Relaxed structures from a DFT study of the aqueous equilibrium [Ce(C2H5O7P2)(H2O)6] ⇌ [Ce(C2H4O7P2)(H2O)4]⁻ + 2 H2O + H⁺; ligand, in any protonation state: 1-hydroxyethane-1,1-diphosphonate

They can include metastable forms and fragments. Learned potentials proposed many of the starting structures.

A dissolved species (2 C, 1 Ce, 19 H, 14 O and 2 P atoms, doublet), relaxed in B3LYP-D4 in a continuum of water:
38
pbc="F F F"
Ce 0.865 1.155 0.066
O -0.557 -2.934 2.416
P -0.681 -1.423 1.93
O 0.664 -0.854 1.514
O -1.416 -0.624 2.967
C -1.644 -1.504 0.345
C -3.114 -1.837 0.586
O -1.494 -0.158 -0.145
P -0.836 -2.729 -0.815
O 0.252 -2.051 -1.609
O -1.999 -3.196 -1.832
O -0.481 -3.947 -0.003
H -3.539 -1.15 1.331
H -3.227 -2.868 0.952
H -3.682 -1.741 -0.351
O 2.599 2.405 -1.693
O -0.564 1.89 2.146
O -0.952 2.779 -0.897
O 1.776 3.296 0.61
O 2.992 1.265 1.703
O 2.472 -0.724 -0.794
O 0.172 0.523 -2.399
H 3.841 1.037 1.293
H -0.726 3.717 -0.8
H 1.222 4.053 0.843
H 2.962 -0.485 -1.596
H 2.515 3.044 -0.935
H -0.925 1.077 2.58
H 0.892 0.674 -3.029
H -0.432 -3.531 1.618
H -2.16 -2.574 -2.562
H -1.024 2.629 -1.853
H -2.035 -0.015 -0.939
H -0.016 2.323 2.819
H 3.506 2.066 -1.649
H 0.128 -0.459 -2.274
H 2.867 2.234 1.551
H 1.777 -1.363 -1.093

A dissolved species (2 C, 1 Ce, 15 H, 12 O and 2 P atoms, doublet), relaxed in B3LYP-D4 in a continuum of water:
32
pbc="F F F"
Ce -1.465 0.098 0.721
O 0.662 0.919 1.221
P 2.072 0.477 0.756
O 3.167 1.363 1.291
O 2.263 -1.029 1.031
C 2.036 0.617 -1.113
C 3.454 0.595 -1.686
O 1.397 1.877 -1.427
P 1.021 -0.751 -1.845
O -0.37 -0.698 -1.213
O 1.046 -0.723 -3.34
O 1.773 -2.073 -1.329
H 4.03 1.443 -1.289
H 3.975 -0.335 -1.418
H 3.425 0.669 -2.784
O -3.8 1.268 0.511
O -0.179 -1.894 1.756
O -1.203 2.247 -0.676
O -3.127 -1.88 0.372
O -2.322 0.036 3.18
H -3.834 2.23 0.63
H -0.274 2.163 -1.011
H -1.987 -0.688 3.732
H -2.843 -2.534 -0.287
H 0.774 -1.686 1.537
H 1.543 2.079 -2.366
H 2.027 -1.919 -0.369
H -3.28 0.057 3.333
H -4.527 0.917 1.049
H -1.765 2.294 -1.464
H -0.367 -2.744 1.329
H -3.324 -2.396 1.17

A dissolved species (2 C, 1 Ce, 15 H, 12 O and 2 P atoms, doublet), relaxed in B3LYP-D4 in a continuum of water:
32
pbc="F F F"
Ce -1.656 -0.276 0.006
O 0.37 -0.214 1.329
P 1.565 0.692 1.05
O 1.219 2.149 0.866
O 2.624 0.524 2.258
C 2.547 0.028 -0.357
C 3.694 0.981 -0.695
O 3.092 -1.235 0.071
P 1.436 -0.318 -1.857
O 0.033 0.256 -1.532
O 2.042 0.307 -3.087
O 1.389 -1.856 -1.865
H 4.34 1.135 0.183
H 3.315 1.957 -1.024
H 4.302 0.554 -1.506
O -3.408 0.862 -1.513
O -3.73 -1.865 -0.021
O -1.399 2.261 0.374
O -0.794 -2.581 -0.628
O -2.549 -0.14 2.438
H 2.381 1.019 3.059
H 2.615 -1.912 -0.454
H -3.144 1.714 -1.896
H -3.739 0.335 -2.258
H -4.555 -1.525 0.362
H -3.63 -2.76 0.34
H -0.429 2.36 0.592
H -1.881 2.607 1.141
H 0.082 -2.405 -1.101
H -0.59 -3.175 0.11
H -3.484 0.087 2.564
H -2.059 0.432 3.05

A dissolved species (2 C, 1 Ce, 13 H, 11 O and 2 P atoms, doublet), relaxed in B3LYP-D4 in a continuum of water:
29
pbc="F F F"
Ce 1.381 0.528 -0.399
O 0.162 -1.438 0.33
P -1.304 -1.79 0.142
O -1.475 -1.838 -1.473
O -1.803 -3.059 0.751
C -2.316 -0.348 0.706
C -2.571 -0.462 2.214
O -3.557 -0.421 -0.021
P -1.484 1.273 0.314
O -0.878 1.139 -1.104
O -2.531 2.342 0.478
O -0.247 1.369 1.239
H -3.178 -1.353 2.427
H -3.115 0.427 2.572
H -1.629 -0.537 2.776
O 2.56 2.586 0.658
O 0.872 -0.726 -2.626
O 2.966 1.514 -2.211
O 3.112 -0.758 1.007
H -2.338 -2.159 -1.783
H -4.045 0.403 0.146
H 2.309 2.774 1.576
H 3.529 2.63 0.64
H 1.508 -1.414 -2.876
H 0.035 -1.201 -2.436
H 3.091 0.995 -3.022
H 3.852 1.815 -1.956
H 4.057 -0.568 0.895
H 3.04 -1.726 1.037

A dissolved species (2 C, 1 Ce, 15 H, 12 O and 2 P atoms, doublet), relaxed in B3LYP-D4 in a continuum of water:
32
pbc="F F F"
Ce 1.937 0.069 -0.057
O -0.241 -0.452 -1.217
P -1.566 0.228 -0.942
O -1.599 1.732 -1.046
O -2.683 -0.328 -1.954
C -2.073 -0.271 0.768
C -3.581 -0.169 0.978
O -1.694 -1.637 0.993
P -1.153 0.799 1.981
O 0.323 0.68 1.636
O -1.541 0.493 3.39
O -1.66 2.289 1.632
H -3.835 -0.42 2.019
H -4.101 -0.87 0.31
H -3.94 0.848 0.767
O 3.068 -2.028 -1.161
O 2.787 0.705 -2.473
O 3.734 0.938 0.874
O 1.069 2.459 -0.749
O 1.746 -1.999 1.543
H 4.46 1.411 1.296
H 2.934 -2.891 -0.738
H 3.564 0.207 -2.775
H 1.463 2.749 -1.586
H 1.471 -2.843 1.152
H -0.761 -1.751 0.744
H -2.662 -1.292 -2.086
H -1.646 2.425 0.653
H 0.107 2.343 -0.936
H 2.117 0.566 -3.161
H 1.099 -1.821 2.244
H 2.859 -2.169 -2.098

A dissolved species (2 C, 1 Ce, 15 H, 12 O and 2 P atoms, doublet), relaxed in B3LYP-D4 in a continuum of water:
32
pbc="F F F"
Ce -0.527 -1.042 1.104
O 1.307 -0.289 -0.306
P 1.701 1.171 -0.498
O 3.107 1.221 -1.295
O 1.924 1.975 0.753
C 0.466 1.966 -1.607
C 0.502 1.319 -2.994
O 0.828 3.353 -1.728
P -1.268 1.882 -0.845
O -1.14 1.112 0.499
O -1.635 3.34 -0.646
O -2.165 1.095 -1.796
H -0.265 1.77 -3.639
H 0.313 0.238 -2.936
H 1.486 1.477 -3.463
O -2.554 -2.687 1.277
O -1.359 -1.253 3.56
O -1.59 -1.413 -1.219
O 1.275 -2.845 1.481
O 0.898 0.443 2.707
H 3.168 0.612 -2.05
H 0.084 3.853 -1.333
H -2.625 -3.3 2.026
H -2.741 -3.218 0.487
H -0.774 -0.873 4.234
H -1.636 -2.115 3.91
H -1.851 -0.492 -1.536
H -0.946 -1.736 -1.868
H 1.017 -3.776 1.567
H 2.04 -2.838 0.884
H 1.358 1.075 2.09
H 1.602 -0.025 3.18

A dissolved species (2 C, 1 Ce, 15 H, 12 O and 2 P atoms, doublet), relaxed in B3LYP-D4 in a continuum of water:
32
pbc="F F F"
Ce 0.748 0.694 0.871
O -1.593 0.604 0.216
P -1.492 0.216 -1.275
O -0.039 0.589 -1.683
O -2.578 0.737 -2.175
C -1.571 -1.65 -1.356
C -2.644 -2.207 -0.415
O -1.842 -2.037 -2.715
P 0.085 -2.338 -0.919
O 0.476 -1.66 0.395
O 1.052 -1.771 -2.08
O 0.127 -3.829 -0.952
H -3.616 -1.735 -0.626
H -2.392 -2.021 0.638
H -2.745 -3.292 -0.566
O -0.273 2.743 2.131
O 2.952 0.012 -0.338
O -0.036 -0.226 3.151
O 1.312 2.736 -0.683
O 2.676 1.575 2.355
H -2.516 -1.426 -3.06
H 0.845 -0.797 -2.168
H -1.213 2.863 1.922
H 0.142 3.596 1.925
H 2.736 -0.701 -0.964
H 3.363 0.707 -0.876
H -0.529 0.398 3.709
H -0.594 -1.018 3.096
H 2.242 2.852 -0.932
H 0.89 2.274 -1.438
H 2.499 2.364 2.892
H 3.527 1.745 1.92

A dissolved species (2 C, 1 Ce, 17 H, 13 O and 2 P atoms, doublet), relaxed in B3LYP-D4 in a continuum of water:
35
pbc="F F F"
Ce -0.4 -1.28 -0.334
O 1.99 -0.107 -0.295
P 1.684 0.674 1.002
O 0.415 0.009 1.586
O 2.842 0.804 1.955
C 1.136 2.381 0.496
C 1.068 3.314 1.71
O 2.115 2.854 -0.449
P -0.491 2.342 -0.393
O -0.66 1.024 -1.121
O -1.633 2.278 0.765
O -0.625 3.603 -1.186
H 0.424 2.9 2.498
H 0.673 4.301 1.421
H 2.078 3.45 2.123
O -1.013 -2.764 1.74
O -2.596 -0.358 0.758
O -1.054 -3.701 -1.128
O 1.026 -1.302 -2.555
O 1.764 -2.782 0.12
O -2.098 -1.232 -2.351
H 1.832 3.727 -0.768
H -1.843 3.127 1.188
H -0.607 -2.389 2.538
H -0.676 -3.673 1.692
H -2.742 -0.733 1.64
H -2.426 0.597 0.903
H -0.522 -4.417 -0.747
H -0.993 -3.827 -2.089
H 1.695 -0.707 -2.163
H 0.609 -0.789 -3.265
H 2.303 -1.971 -0.012
H 1.998 -3.371 -0.614
H -2.941 -1.682 -2.18
H -2.332 -0.3 -2.488

A dissolved species (2 C, 1 Ce, 13 H, 11 O and 2 P atoms, doublet), relaxed in B3LYP-D4 in a continuum of water:
29
pbc="F F F"
Ce -0.749 -0.353 1.415
O -0.468 1.796 0.291
P -1.23 1.46 -1.015
O -2.016 0.169 -0.677
O -2.027 2.578 -1.622
C 0.073 0.881 -2.221
C 0.665 2.018 -3.045
O -0.542 -0.059 -3.127
P 1.397 -0.038 -1.31
O 0.698 -1.03 -0.383
O 2.172 -0.86 -2.461
O 2.413 0.848 -0.651
H 1.442 1.642 -3.729
H -0.125 2.495 -3.642
H 1.116 2.778 -2.392
O 1.604 0.639 2.025
O -2.722 -2.012 1.435
O 0.343 -2.426 2.541
O -1.015 0.357 3.881
H -1.179 -0.587 -2.614
H 1.583 -1.413 -3.003
H 2.181 0.021 2.499
H 2.035 0.779 1.145
H -2.543 -2.929 1.697
H -3.236 -2.072 0.613
H 0.635 -2.29 3.456
H 1.115 -2.792 2.08
H -0.212 0.683 4.319
H -1.405 -0.282 4.499

A dissolved species (2 C, 1 Ce, 15 H, 12 O and 2 P atoms, doublet), relaxed in B3LYP-D4 in a continuum of water:
32
pbc="F F F"
Ce 0.222 -0.602 -1.325
O -1.755 -0.534 0.412
P -0.812 -0.723 1.624
O 0.536 -1.186 1.019
O -1.344 -1.568 2.747
C -0.525 1.024 2.224
C -0.065 1.088 3.675
O -1.774 1.741 2.113
P 0.679 1.876 1.107
O 0.237 1.602 -0.327
O 0.471 3.443 1.428
O 2.117 1.564 1.404
H 0.112 2.13 3.984
H -0.836 0.655 4.329
H 0.867 0.523 3.813
O 0.926 -0.854 -3.808
O -1.722 -2.351 -1.609
O 1.519 -2.857 -1.523
O 2.719 0.027 -0.841
O -1.506 0.73 -2.728
H -2.225 1.413 1.315
H -0.455 3.734 1.345
H 0.822 -0.083 -4.389
H 1.812 -1.203 -3.998
H -2.163 -1.944 -0.832
H -2.325 -2.21 -2.356
H 1.117 -3.521 -2.105
H 1.601 -3.296 -0.661
H 2.679 0.557 -0.006
H 3.258 -0.752 -0.632
H -2.009 1.376 -2.206
H -2.174 0.203 -3.194

A dissolved species (2 C, 1 Ce, 17 H, 13 O and 2 P atoms, doublet), relaxed in B3LYP-D4 in a continuum of water:
35
pbc="F F F"
Ce 1.305 -0.695 -0.184
O -0.439 0.118 -1.535
P -1.455 1.268 -1.348
O -2.433 1.377 -2.49
O -0.714 2.577 -1.007
C -2.394 0.838 0.215
C -3.678 1.663 0.323
O -2.719 -0.569 0.136
P -1.32 1.105 1.703
O -0.036 0.303 1.515
O -2.063 0.843 2.975
O -0.971 2.672 1.613
H -3.458 2.74 0.33
H -4.218 1.416 1.25
H -4.331 1.449 -0.535
O -0.67 -2.372 0.038
O 2.185 -3.022 -1.051
O 1.821 1.844 -0.505
O 3.76 -0.192 0.587
O 1.856 -2.162 1.944
O 2.618 -0.366 -2.454
H -3.37 -0.784 0.824
H -0.773 2.879 0.65
H -1.452 -1.768 0.112
H -0.655 -2.883 0.861
H 2.557 -3.021 -1.947
H 1.519 -3.727 -1.054
H 0.92 2.225 -0.706
H 2.106 2.276 0.314
H 4.26 -0.952 0.924
H 4.337 0.22 -0.076
H 1.204 -2.021 2.649
H 1.861 -3.121 1.796
H 2.173 -0.744 -3.23
H 2.671 0.585 -2.637

A dissolved species (2 C, 1 Ce, 15 H, 12 O and 2 P atoms, doublet), relaxed in B3LYP-D4 in a continuum of water:
32
pbc="F F F"
Ce -1.417 0.043 0.883
O 0.754 0.825 1.188
P 2.11 0.38 0.585
O 3.26 1.24 1.04
O 2.305 -1.134 0.801
C 1.905 0.571 -1.268
C 3.265 0.551 -1.967
O 1.252 1.843 -1.493
P 0.811 -0.768 -1.937
O -0.508 -0.727 -1.169
O 0.691 -0.694 -3.426
O 1.601 -2.11 -1.541
H 3.801 -0.387 -1.766
H 3.139 0.648 -3.057
H 3.883 1.387 -1.608
O -3.531 1.469 1.458
O -0.075 -2.031 1.667
O -1.295 2.194 -0.536
O -3.177 -1.833 0.55
O -1.581 0.193 3.461
H -4.026 1.853 0.717
H -0.397 2.12 -0.948
H -0.987 -0.397 3.952
H -2.959 -2.529 -0.091
H 0.857 -1.807 1.385
H 1.316 2.066 -2.436
H 1.945 -1.991 -0.605
H -2.448 0.096 3.885
H -4.202 1.082 2.042
H -1.921 2.232 -1.276
H -0.302 -2.847 1.196
H -4.071 -1.538 0.312

A dissolved species (2 C, 1 Ce, 19 H, 14 O and 2 P atoms, doublet), relaxed in B3LYP-D4 in a continuum of water:
38
pbc="F F F"
Ce 0.522 1.118 0.641
O 0.482 -0.016 -1.479
P 0.611 -1.487 -1.942
O 0.738 -1.608 -3.441
O 1.708 -2.211 -1.143
C -0.951 -2.383 -1.369
C -1.857 -2.785 -2.532
O -0.534 -3.574 -0.666
P -1.898 -1.386 -0.143
O -0.951 -0.853 0.924
O -2.791 -0.368 -0.798
O -2.886 -2.464 0.546
H -1.311 -3.453 -3.213
H -2.75 -3.313 -2.164
H -2.184 -1.903 -3.098
O -1.319 1.292 2.635
O 1.52 1.263 3.089
O 2.214 -0.823 1.002
O 3.049 1.803 0.374
O 0.896 2.659 -1.581
O -1.733 2.036 -0.303
O 0.521 3.637 1.395
H 0.428 -3.462 -0.515
H -2.412 -3.211 0.952
H -1.999 1.954 2.434
H -1.702 0.441 2.352
H 0.759 1.155 3.684
H 2.138 0.556 3.33
H 2.065 -1.429 0.206
H 1.997 -1.354 1.782
H 3.353 2.556 0.905
H 3.516 1.03 0.732
H 1.823 2.94 -1.625
H 0.862 1.821 -2.084
H -1.561 2.497 -1.138
H -2.225 1.205 -0.551
H 1.134 3.853 2.115
H 0.725 4.27 0.688

A dissolved species (2 C, 1 Ce, 17 H, 13 O and 2 P atoms, doublet), relaxed in B3LYP-D4 in a continuum of water:
35
pbc="F F F"
Ce 1.348 -0.714 -0.134
O -0.399 0.031 -1.511
P -1.44 1.166 -1.37
O -2.41 1.215 -2.523
O -0.731 2.502 -1.068
C -2.381 0.773 0.2
C -3.672 1.589 0.277
O -2.692 -0.639 0.163
P -1.317 1.097 1.685
O -0.019 0.31 1.527
O -2.062 0.859 2.961
O -0.992 2.666 1.553
H -3.462 2.668 0.254
H -4.216 1.364 1.208
H -4.319 1.343 -0.578
O -0.618 -2.415 0.191
O 1.923 -2.993 -1.279
O 1.808 1.852 -0.522
O 3.723 -0.019 0.743
O 2.018 -2.291 1.873
O 2.721 -0.31 -2.355
H -3.352 -0.835 0.848
H -0.796 2.852 0.586
H -1.407 -1.816 0.216
H -0.589 -2.841 1.061
H 2.268 -2.964 -2.186
H 1.144 -3.57 -1.319
H 0.899 2.201 -0.744
H 2.065 2.304 0.295
H 4.33 -0.747 0.949
H 4.223 0.575 0.162
H 1.626 -2.008 2.715
H 1.727 -3.211 1.761
H 2.292 -0.649 -3.157
H 2.76 0.653 -2.479

A dissolved species with 12 outer waters (2 C, 1 Ce, 41 H, 25 O and 2 P atoms, doublet), relaxed in B3LYP-D4 in a continuum of water:
71
pbc="F F F"
Ce 1.138 -0.478 -0.171
O -0.657 -0.176 -1.67
P -1.746 0.894 -1.839
O -2.766 0.486 -2.893
O -1.123 2.278 -2.07
C -2.635 1.01 -0.192
C -3.955 1.772 -0.337
O -2.874 -0.338 0.241
P -1.516 1.847 1.023
O -0.251 1.008 1.103
O -2.154 2.116 2.358
O -1.208 3.262 0.342
H -3.79 2.78 -0.743
H -4.451 1.871 0.64
H -4.625 1.228 -1.017
O -0.816 -2.05 0.44
O 2.175 -2.905 0.301
O 1.505 1.853 -1.313
O 3.436 0.386 0.688
O 1.228 -0.689 2.562
O 2.307 -1.102 -2.39
H -3.449 -0.366 1.051
H -1.095 3.115 -0.648
H -1.607 -1.449 0.469
H -0.722 -2.504 1.298
H 3.132 -2.881 0.456
H 2.055 -3.36 -0.572
H 0.611 2.113 -1.651
H 1.712 2.449 -0.551
H 3.809 -0.083 1.449
H 4.145 0.398 -0.015
H 0.413 -0.152 2.549
H 0.956 -1.614 2.764
H 2.187 -2.078 -2.482
H 3.263 -0.942 -2.391
O 2.446 3.039 0.964
H 2.871 2.161 1.056
H 1.84 3.109 1.736
O 0.894 3.164 3.329
H 1.402 2.419 3.73
H -0.012 2.828 3.229
O 1.606 -3.731 -2.217
H 1.878 -4.536 -2.682
H 0.606 -3.73 -2.194
O 0.565 -3.34 2.505
H 0.714 -4.081 3.109
H 1.21 -3.439 1.768
O 3.63 1.871 -3.028
H 2.812 1.884 -2.471
H 3.391 1.351 -3.811
O -2.523 -2.085 -3.678
H -3.422 -2.436 -3.754
H -2.637 -1.14 -3.388
O -4.229 2.395 -4.131
H -3.589 2.958 -4.591
H -3.674 1.711 -3.673
O -1.037 -3.581 -1.881
H -1.558 -3.03 -2.514
H -1.016 -3.063 -1.045
O -4.308 -0.648 2.512
H -3.591 -0.5 3.177
H -4.558 -1.58 2.606
O 5.231 0.519 -1.29
H 4.703 0.975 -1.996
H 5.469 -0.344 -1.663
O -2.215 0.095 4.129
H -1.431 -0.458 3.993
H -2.101 0.86 3.504
O 2.483 1.073 4.26
H 3.375 1.262 3.929
H 2.143 0.352 3.681

A dissolved species with 12 outer waters (2 C, 1 Ce, 41 H, 25 O and 2 P atoms, doublet), relaxed in B3LYP-D4 in a continuum of water:
71
pbc="F F F"
Ce 0.971 -0.275 -0.465
O -0.88 0.445 -1.798
P -2.054 1.43 -1.59
O -2.998 1.45 -2.772
O -1.526 2.81 -1.166
C -2.967 0.782 -0.094
C -4.337 1.453 0.047
O -3.122 -0.633 -0.283
P -1.933 1.101 1.413
O -0.568 0.465 1.234
O -2.656 0.7 2.677
O -1.787 2.702 1.437
H -4.244 2.546 0.12
H -4.853 1.089 0.948
H -4.953 1.214 -0.831
O -0.833 -2.122 -0.32
O 1.907 -2.539 -1.343
O 1.085 2.358 -0.64
O 3.277 0.632 0.373
O 1.74 -1.845 1.514
O 2.219 0.179 -2.765
H -3.521 -1.044 0.525
H -1.62 3.006 0.493
H -1.665 -1.595 -0.396
H -0.911 -2.556 0.559
H 2.82 -2.368 -1.663
H 1.394 -2.811 -2.145
H 0.15 2.65 -0.801
H 1.38 2.72 0.232
H 3.863 -0.087 0.724
H 3.798 1.113 -0.29
H 1.274 -1.742 2.383
H 1.52 -2.741 1.212
H 1.563 -0.032 -3.464
H 2.437 1.14 -2.873
O -3.796 -1.758 2.143
H -3.003 -2.338 2.198
H -3.479 -0.907 2.524
O 2.647 2.857 -2.777
H 3.537 3.127 -2.505
H 2.112 2.831 -1.942
O -2.319 0.717 -5.287
H -3.03 0.137 -5.599
H -2.586 0.978 -4.364
O 0.193 2.996 3.581
H -0.076 2.166 4.033
H -0.489 3.111 2.891
O -0.119 -0.557 -4.144
H -0.788 -0.215 -4.779
H -0.46 -0.209 -3.277
O 0.383 -3.15 -3.531
H 0.872 -3.566 -4.257
H 0.158 -2.24 -3.855
O 2.255 2.935 1.75
H 1.585 2.838 2.468
H 2.653 2.055 1.607
O -0.81 0.572 4.632
H -1.581 0.598 4.003
H -1.19 0.585 5.524
O -1.359 -3.146 2.208
H -1.3 -4.094 2.402
H -0.771 -2.7 2.865
O 0.358 -1.733 3.831
H 0.763 -2.174 4.593
H -0.043 -0.893 4.18
O 4.469 -1.558 1.401
H 3.533 -1.801 1.592
H 4.89 -1.451 2.268
O 4.312 -1.558 -2.364
H 4.837 -1.211 -1.627
H 3.671 -0.84 -2.58

A dissolved species with 12 outer waters (2 C, 1 Ce, 43 H, 26 O and 2 P atoms, doublet), relaxed in B3LYP-D4 in a continuum of water:
74
pbc="F F F"
Ce 0.584 0.399 -0.336
O 0.444 -1.322 -1.912
P 0.411 -2.859 -2.014
O 0.211 -3.305 -3.448
O 1.605 -3.474 -1.276
C -1.052 -3.469 -0.977
C -1.901 -4.495 -1.731
O -0.505 -4.089 0.208
P -2.082 -2.061 -0.411
O -1.227 -1.126 0.441
O -2.763 -1.411 -1.593
O -3.192 -2.72 0.525
H -1.267 -5.326 -2.072
H -2.681 -4.9 -1.069
H -2.384 -4.046 -2.608
O -2.195 0.495 2.337
O 0.597 0.52 2.344
O 2.194 -1.483 0.456
O 2.858 1.722 0.02
O 1.377 1.348 -2.583
O -1.643 1.055 -1.581
O 0.142 2.868 0.601
H 0.466 -4.114 0.062
H -3.169 -2.461 1.493
H -2.584 1.276 1.899
H -1.917 -0.086 1.581
H -0.355 0.646 2.556
H 0.842 -0.372 2.698
H 2.051 -2.276 -0.131
H 1.976 -1.766 1.375
H 2.831 2.061 0.942
H 3.611 1.079 0.018
H 1.735 2.266 -2.551
H 0.683 1.309 -3.277
H -1.429 1.256 -2.519
H -2.145 0.2 -1.628
H 0.701 3.021 1.378
H 0.26 3.668 0.028
O 4.689 -0.292 0.359
H 3.878 -0.851 0.388
H 4.836 -0.038 1.3
O -2.618 2.713 0.409
H -1.697 2.876 0.709
H -2.462 2.084 -0.332
O 1.373 -1.979 3.017
H 1.938 -2.196 3.773
H 0.586 -2.594 3.054
O -2.412 4.814 -1.432
H -2.945 5.587 -1.192
H -2.613 4.135 -0.743
O -3.105 -1.976 3.081
H -3.902 -2.111 3.615
H -2.964 -1.002 3.017
O -0.823 0.988 -4.217
H -1.13 1.474 -4.996
H -1.16 0.055 -4.313
O 2.622 2.231 2.738
H 1.813 1.658 2.771
H 2.453 2.993 3.312
O 2.57 3.725 -1.925
H 1.788 4.244 -1.64
H 2.782 3.146 -1.16
O -1.816 -1.544 -4.217
H -1.074 -2.182 -4.086
H -2.226 -1.504 -3.322
O 0.263 5.06 -1.016
H -0.708 5.059 -1.225
H 0.425 5.882 -0.528
O -0.771 -3.565 2.914
H -1.575 -3.026 3.071
H -0.771 -3.74 1.945
O 4.875 0.647 2.977
H 4.07 1.218 2.986
H 4.72 -0.019 3.663

A dissolved species with 12 outer waters (2 C, 1 Ce, 43 H, 26 O and 2 P atoms, doublet), relaxed in B3LYP-D4 in a continuum of water:
74
pbc="F F F"
Ce 0.336 0.929 0.968
O 0.136 -0.248 -1.025
P 0.146 -1.65 -1.633
O 0.102 -1.547 -3.156
O 1.304 -2.489 -1.082
C -1.385 -2.544 -1.004
C -2.184 -3.198 -2.132
O -0.941 -3.569 -0.087
P -2.439 -1.374 -0.032
O -1.639 -0.85 1.155
O -3.03 -0.31 -0.924
O -3.662 -2.251 0.504
H -1.531 -3.865 -2.714
H -3.008 -3.793 -1.713
H -2.605 -2.445 -2.811
O -1.669 1.337 2.729
O 1.359 0.986 3.373
O 1.426 -1.512 1.493
O 2.965 0.926 0.728
O 1.201 2.442 -1.103
O -1.73 2 -0.305
O 0.546 3.417 1.705
H 0.036 -3.593 -0.139
H -3.424 -3.08 1.013
H -2.16 2.157 2.485
H -2.154 0.597 2.312
H 0.727 0.589 4.021
H 2.175 0.451 3.441
H 1.452 -1.971 0.618
H 0.776 -1.99 2.051
H 3.386 0.447 1.474
H 3.165 0.379 -0.08
H 2.068 2.846 -0.876
H 1.356 1.895 -1.906
H -1.514 2.349 -1.205
H -2.299 1.212 -0.498
H 1.456 3.661 1.933
H 0.288 4.022 0.965
O 2.271 -2.549 -4.488
H 1.483 -2.205 -3.998
H 3.015 -2.36 -3.898
O 3.553 -0.687 2.889
H 2.894 -1.254 2.417
H 4.279 -1.259 3.176
O -0.634 -2.268 3.173
H -1.017 -3.147 3.3
H -1.152 -1.839 2.441
O -1.375 2.68 -2.95
H -1.61 1.761 -3.244
H -0.43 2.771 -3.146
O 1.727 0.806 -3.325
H 1.1 0.054 -3.42
H 1.947 1.089 -4.225
O 3.404 -0.603 -1.484
H 2.774 -1.341 -1.323
H 2.967 -0.077 -2.187
O -2.142 0.127 -3.522
H -1.344 -0.449 -3.534
H -2.53 -0.05 -2.633
O -0.668 -0.09 4.911
H -1.212 0.495 4.344
H -0.69 -0.949 4.431
O -2.886 3.544 1.6
H -2.343 4.334 1.744
H -2.497 3.109 0.8
O 3.627 3.411 -0.134
H 3.46 4.094 0.533
H 3.543 2.553 0.346
O -0.116 4.789 -0.582
H 0.227 3.969 -1.007
H -1.073 4.766 -0.729
O -2.885 -4.563 1.566
H -2.671 -4.605 2.51
H -2.03 -4.421 1.101

A dissolved species (2 C, 1 Ce, 12 H, 11 O and 2 P atoms, charge -1, doublet), relaxed in B3LYP-D4 in a continuum of water:
28
pbc="F F F"
Ce 0.895 1.51 -0.14
O -0.909 0.668 -1.379
P -2.026 -0.294 -0.882
O -2.896 -0.795 -2.022
O -2.781 0.365 0.273
C -1.167 -1.836 -0.255
C -2.066 -2.574 0.743
O -0.922 -2.683 -1.403
P 0.487 -1.47 0.503
O 1.417 -0.955 -0.621
O 0.986 -2.689 1.235
O 0.245 -0.219 1.396
H -1.637 -3.561 0.974
H -3.072 -2.725 0.32
H -2.17 -2.012 1.682
O 1.919 1.761 -2.521
O -1.276 2.455 0.936
O 1.677 3.019 1.837
O 3.397 0.736 0.217
H -1.654 -2.511 -2.024
H 2.775 1.316 -2.63
H 1.352 1.391 -3.218
H -1.926 1.705 0.764
H -1.225 2.545 1.899
H 0.989 3.27 2.474
H 2.402 2.66 2.374
H 4.05 1.073 -0.417
H 3.136 -0.15 -0.113

A dissolved species with 12 outer waters (2 C, 1 Ce, 42 H, 26 O and 2 P atoms, charge -1, doublet), relaxed in B3LYP-D4 in a continuum of water:
73
pbc="F F F"
Ce 0.882 0.745 -0.943
O -0.034 -0.956 0.548
P -1.162 -1.979 0.334
O -1.011 -2.772 -0.965
O -1.322 -2.857 1.579
C -2.711 -0.968 0.116
C -3.971 -1.819 0.305
O -2.734 0.138 1.035
P -2.653 -0.251 -1.594
O -1.269 0.295 -1.888
O -2.897 -1.543 -2.514
O -3.773 0.728 -1.81
H -4.87 -1.237 0.056
H -3.951 -2.72 -0.322
H -4.039 -2.134 1.356
O -0.875 1.999 0.654
O 2.152 2.689 0.438
O 1.222 -1.691 -2.01
O 2.586 1.126 -2.572
O 0.182 3.147 -1.941
O 2.991 -0.214 0.427
H -1.533 1.278 0.841
H 0.526 3.816 -1.328
H 2.802 0.36 -3.132
H 1.84 -2.165 -1.4
H 2.207 2.266 1.311
H 3.728 0.401 0.254
H -2.589 -0.203 1.953
H 2.669 -0.047 1.343
H -2.243 -2.233 -2.225
H 3.058 2.585 0.051
H 0.351 -2.121 -1.797
H -1.398 2.636 0.125
H 0.709 3.261 -2.776
O 1.383 -0.002 2.65
H 0.742 -0.357 1.984
H 1.059 0.897 2.887
O -6.343 -0.007 -2.368
H -5.415 0.262 -2.163
H -6.783 0.814 -2.634
O -2.818 -5.108 1.56
H -2.186 -5.825 1.713
H -2.264 -4.285 1.548
O 2.823 -2.915 -0.098
H 3.037 -1.998 0.181
H 2.243 -3.261 0.623
O 1.78 3.066 -4.102
H 2.182 2.303 -3.563
H 2.462 3.752 -4.135
O 1.991 -2.182 4.151
H 2.944 -2.164 4.326
H 1.797 -1.328 3.691
O 0.261 2.522 3.085
H 0.759 3.351 2.941
H -0.225 2.405 2.234
O -2.049 -1.017 3.447
H -1.726 -1.786 2.912
H -1.242 -0.569 3.746
O 1.25 -3.854 2.026
H 0.319 -3.557 1.891
H 1.559 -3.319 2.792
O -2.559 3.3 -1.305
H -1.696 3.258 -1.766
H -3.006 2.454 -1.523
O 1.442 4.922 1.971
H 1.778 4.29 1.298
H 2.235 5.344 2.335
O 4.392 1.882 -0.848
H 5.147 2.362 -1.217
H 3.803 1.598 -1.623
O 2.621 -1.317 -4.322
H 2.063 -1.561 -3.545
H 3.37 -1.93 -4.291
